Task: estimate the r²SCAN+rVV10 shifted to the HSE06 gap result for Bi(HF)(BF4)2F [P21/m].
Answer: direct absorption onset at α = 1 μm⁻¹ 7.69 eV, calculated absorption onset energy minus bandgap 0.00 eV, direct absorption onset at α = 10 μm⁻¹ 7.74 eV, direct absorption coefficient at 589 nm 0.00 per μm and ideal solar cell efficiency for a 0.5 μm thick absorber with direct absorption only 0.0 %

Q: What does r²SCAN shifted to the HSE06 gap give for O6RbScSe2 [P63mc]?
A: The direct absorption onset at α = 1 μm⁻¹ is 6.13 eV, the calculated absorption onset energy minus bandgap is 0.20 eV, the direct absorption onset at α = 10 μm⁻¹ is 6.30 eV, the direct absorption coefficient at 589 nm is 0.00 per μm and the ideal solar cell efficiency for a 0.5 μm thick absorber with direct absorption only is 0.0 %.

Task: estimate the r²SCAN+rVV10 shifted to the HSE06 gap result for Na3(NO3)(SO4)·H2O [P21/m].
Answer: direct absorption onset at α = 1 μm⁻¹ 5.22 eV, calculated absorption onset energy minus bandgap 0.04 eV, direct absorption onset at α = 10 μm⁻¹ 6.55 eV, direct absorption coefficient at 589 nm 0.00 per μm and ideal solar cell efficiency for a 0.5 μm thick absorber with direct absorption only 0.0 %

Q: What does r²SCAN shifted to the HSE06 gap give for Cs2KO7RbV2 [C2/m]?
A: The direct absorption onset at α = 1 μm⁻¹ is 5.26 eV, the calculated absorption onset energy minus bandgap is 0.12 eV, the direct absorption onset at α = 10 μm⁻¹ is 5.27 eV, the direct absorption coefficient at 589 nm is 0.00 per μm and the ideal solar cell efficiency for a 0.5 μm thick absorber with direct absorption only is 0.0 %.